First-principles data

Stillinger-Weber (force field) predicts that ordered Cd0.5Hg0.5Te [I-42d, No. 122] has a mean atomic volume of 33.8 Å³/atom.
r2SCAN-L predicts that ZrGaTl2 [I4/mmm, No. 139] has a mean atomic volume of 22.3 Å³/atom.
rMS-RPBEl predicts that MgY3O [Pmmm] has an electronic density of states near the Fermi level (within about 0.2 eV) of 0.771 states/eV per atom.
PBEsol gives HfTa3Rh4 [Cm, No. 8] (biaxially strained by +1.6% in the (001) plane) a lowest zone-center optical phonon frequency (negative if imaginary) of 67.19 1/cm.
PBEsol gives Ca2CuO2Cl [R-3m, No. 166] (remark: doubtful) an average electron effective mass of 1.08 m_0.
PBEsol predicts that HfZr2GeO8 [C2/m] has an E_form of -3.05 eV per atom.
N12-SX gives PbGeO4 [Pnc2, No. 30] a calculated E_g (direct) of 1.888 eV.
r2SCAN predicts that Mg2Al2Se5 [P-3m1, No. 164] (remark: doubtful: it includes the strain energy of another functional's geometry) has an E_form of -1.21 eV per atom.
HSE06 gives Mo2Ga2C [P6_3/mmc, No. 194] an electronic density of states near the Fermi level (within about 0.2 eV) of 0.282 states/eV per atom.
vdW-DF2 predicts that Ga5AlAs2Sb4 [P3m1] (remark: doubtful: it includes the strain energy of another functional's geometry) has an E_form of -0.15 eV per atom.
PET-OMat-S (machine-learned potential) predicts that Mg2Zn3SSe4 [R3m, No. 160] (biaxially strained by -0.8% in the (10-10) plane) has an E_strain of 0.893 meV per atom and a mean in-plane stress (negative in compression) of -0.748 GPa.
r2SCAN predicts that TaSi4C3Ge2 [Cm, No. 8] has a mean atomic volume of 14.3 Å³/atom.
PBEsol gives Ag3Zn2 [C2/m, No. 12] a lattice constant a of 4.604 Å, a b-axis lattice constant of 14.75 Å, a length of lattice vector c of 2.968 Å, a ρ_calc of 9.750 g/cc, a ⟨d_NN⟩ of 2.698 Å and an average bond length from Ag to its 12 closest atoms of 2.819 Å.
vdW-DF gives NbCu2 [P6/mmm, No. 191] an electronic density of states near the Fermi level (within about 0.4 eV) of 0.408 states/eV per atom.
r2SCAN predicts that VFeRhPt [Pmmm, No. 47] (+1% strain applied along the [001] axis) (remark: doubtful) has a net magnetic moment μ of 0.42 μB/atom.
revTPSS predicts that MgPbSSe [P4/mmm] has an E_form of -0.83 eV per atom.